Computed values

PBEsol+D3 predicts that the (11-20) facet of ordered Rb2S0.5Se0.5 (#166) (11.0-Å-thick slab) has an electron affinity of 1.8 eV.

DD-RSH-CAM predicts that an Y_Ca center in cubic CaSiO3 perovskite (#221) (doped with 25% yttrium) (remark: doubtful: the cell's symmetry or starting geometry may have kept it from a lower structure) has a theoretical widest gap near the Fermi level of 6.363 eV.

HSE predicts that Mg2GaHg5Te8 (#121) (two widely spaced dopants) has a theoretical widest gap near the Fermi level of 0.398 eV.

GGA-PBEsol predicts that the (10-11) facet of ilmenite-type MgGeO3 (#148) (8.2-Å-thick slab) has an ionization energy of 5.9 eV.

r²SCAN predicts that Ta5W4 (#139) has a density of states within about 0.2 eV of the Fermi level of 0.749 states/eV per atom.

OFR2 predicts that Zr4SiC2P (#187) (remark: doubtful: it includes the strain energy of another functional's geometry) has a formation energy of -1.1 eV/atom.

r2SCAN+D3(BJ) gives a S_Te center (next to 1 Ti and 2 Zr) in ordered Zr0.5Ti0.5Te2 (#10) (1 out of 16) a density of states within about 0.4 eV of the Fermi level of 0.377 states/eV per atom.

r²SCAN predicts that the (10-10) facet of LaAg3Sb2 (#164) (4.0-Å-thick slab) has a theoretical band gap of 0.0 eV.

r²SCAN predicts that La substituting for Ca in CaRuO4 (I41/amd) (1 in 6) (remark: doubtful) has a net spin moment of the cell of 0.054 μB and a largest spin moment on one atom of 0.887 μB.

GGA-PBEsol gives a Mn_Si center in 3C-SiC (#216) (1 out of 16) a substitution energy of 3.2 eV.

HSE12 predicts that the (100) surface of Zn6S5Se (C2) (17.2 Å film) has a theoretical smallest direct gap of 3.572 eV.

GGA-PBEsol predicts that Mn4GaC2As (#187) has a lattice constant a of 2.920 Å, a lattice constant c of 11.58 Å, a density of 7.540 g/cm³, a mean distance to the nearest neighbour of 2.100 Å and a shortest distance between two atoms of 1.941 Å.

PET-OMat-S (machine-learned potential) predicts that Ti4Ta3CrN6 (#12) has a bulk modulus of 235 GPa.

GGA-PBEsol predicts that the (110) facet of Cs2NaTiF6 (#225) (6.2-Å-thick slab) has a largest spin moment on one atom of 0.727 μB.

GGA-PBEsol gives Zr4V8W4C7N (#42) a formation energy of -0.4 eV/atom.

PET-OMat-S (machine-learned potential) gives a neutral Y_i center in Y2Au3AgGa4 (#115) (30-atom cell, chemical potentials of the pure elements) a formation energy of 1.1 eV.

HSE predicts that a thin (110)-oriented layer of CrZn4 (parent-cubic {210} orientation, thickness of about 13 Å, with replacement of the outermost zinc by cadmium) has a work function of 3.5 eV.

PET-OMAD-S (machine-learned potential) predicts that Ta3Nb3W (#8) has a transverse speed of sound in a polycrystal of 1.544 km/s and an elastic Debye temperature of 201.4 K.

r²SCAN gives a neutral V_Mo center in Nb3Mo (#123) (Mo-rich limit, 32-atom supercell) a formation energy of 3.1 eV.

HSE predicts that a neutral Y_Rh center (site 2 of 3) in La2YRh4Sb3 (#115) (30-atom cell, chemical potentials of the pure elements) (remark: doubtful: it includes the strain energy of another functional's geometry) has a formation energy of 0.4 eV.

GGA-PBEsol predicts that a P_Sb center in Li3SbS4 (#121) (1 out of 8) has a substitution energy of -0.7 eV.

GGA-PBEsol predicts that the (100) facet of CsRbCaCl4 (#107) (13.3-Å-thick slab) has a theoretical band gap of 4.7 eV.

mTASK gives Sc3AuO6 (#2) a theoretical widest gap near the Fermi level of 2.702 eV and a theoretical gap between filled and empty levels of 2.702 eV.

HSE06+D3(BJ) predicts that a neutral Te_i center in ZrTaSe2Te2 (#164) (24-atom cell, chemical potentials of the pure elements) (remark: doubtful: it includes the strain energy of another functional's geometry) has a formation energy of 1.4 eV.

HSE predicts that MgY2Sc (#123) has a density of states within about 0.2 eV of the Fermi level of 0.967 states/eV per atom.

PET-MAD-S 1.6 (machine-learned potential) predicts that the (110) facet of Au5Ag4Al (#123) (8.3-Å-thick slab) has a surface energy of 1.0 J/m2.

PET-OMat-S (machine-learned potential) predicts that GaAl3PSb3 (R3m) has a formation energy of -0.2 eV/atom.

SCAN+rVV10 predicts that the (001) facet of CaMgIn (#62) (8.7-Å-thick slab) has a work function of 3.2 eV.

PET-OMat-S (machine-learned potential) predicts that the (110) facet of RuCu2Al3 (#123) (12.8-Å-thick slab) has a surface energy of 1.4 J/m2.

GGA-PBEsol predicts that ScIn2CrS6 (#146) has a largest spin moment on one atom of 2.651 μB.

GGA-PBEsol gives Zr4CoNiPt2 (#6) a bulk modulus of 165 GPa.

HSE predicts that a neutral Pt vacancy (next to 6 Al, 4 Nb and 2 Pt) in NbMoPt2Al4 (Pmm2) (32-atom cell) has a density of states within about 0.4 eV of the Fermi level of 0.394 states/eV per atom.